| formula | symmetry | functional | result |
|---|---|---|---|
| Al2LaPdPt2 | P-3m1, #164 | r²SCAN | Al quadrupolar coupling magnitude 7.99 MHz; highest nuclear quadrupole resonance frequency of aluminum 2.40 MHz |
| Bi2MgO4 | C2/m, #12 | r²SCAN | Mg quadrupolar coupling magnitude 10.2 MHz; highest nuclear quadrupole resonance frequency of magnesium 2.81 MHz |
| BaHg2O2Cl2 | P4/mbm | r²SCAN | O quadrupolar coupling magnitude 7.44 MHz; highest nuclear quadrupole resonance frequency of oxygen 2.11 MHz |
| BaCaF10Sc2 | I4/mmm, #139 | r²SCAN | Ca quadrupolar coupling magnitude 0.361 MHz; highest nuclear quadrupole resonance frequency of calcium 0.077 MHz; zz component of the Sc electric-field-gradient tensor in its principal axis system -3.03 ×10²¹ V/m²; EFG asymmetry (Sc) 0.63; Sc quadrupolar coupling magnitude 16.1 MHz; highest nuclear quadrupole resonance frequency of scandium 3.31 MHz |